Crystal & System & Theory & Remark & Result \\
\hline
β-Si3N4(0001) with 6.0 OH and 6.0 NH per nm² & surface O atom (bonded to Si, and to Hf of the adsorbate; accepting an H bond from N; 0.1 Å above the adsorbate-free surface's top heavy atom) beside reacted Hf(NEtMe)4 (turned into C12H33HfN4 (with H from the slab, on O)), coverage 0.67 per nm² & r2SCAN ΔSCF on r2SCAN+rVV10 geometries & its lab check passed, but had no case like this; the surface is metastable, as it has a lower form; other products may be lower & O 1s binding energy (referenced to the vacuum level of the adsorbate-free surface, calibrated to one measured line) 536.07 eV \\
amorphous SiO$_2$ slab bearing 4.1 OH per square nanometer of surface & band of the bend of OH bonded to Si (mixed with the Si-O stretch of OH bonded to Si; motion of the slab's own bonds; the 3rd highest in wavenumber of 3 such; one mode per cell) at the reacting site before the step (O)2Hf(NEtMe)2* + H2O → (O)2Hf(NEtMe)(OH)* + HNEtMe (earlier: Hf(NEtMe)4 binds at O-H and loses NEtMe as HNEtMe, then the grafted group loses NEtMe as HNEtMe to another O-H), supercell cross-section 1.5 nm² & r2SCAN+rVV10 & one small patch, and a learned potential made the glass; less sure, as it couples to atoms that were held & share of the assigned vibration in the band 43 % \\
wurtzite AlN with Li on 16.7% of the cation sites and P on 16.7% of the cation sites & stress-free, one quasi-random Al32Li8P8N48 cell & HSE06 on r2SCAN+rVV10 geometries & this method missed its lab check & calculated band gap (counting any defect levels) 1.4 eV \\
amorphous multicomponent oxide with In, Ga and Zn cations in a mole ratio of 1:2:1 & O atom (bonded to 2 Ga and 1 Zn; 3.71 Å from the defect) at interstitial H (charge +1; as a hydroxyl; nearest metals Ga at 2.3 Å, Ga at 2.6 Å, In at 2.7 Å, Ga at 2.8 Å and In at 3.0 Å) & LAK on r2SCAN geometries & such values missed their lab check; a learned potential made the glass & nuclear quadrupole coupling constant C_Q of ¹⁷O 4.84 MHz \\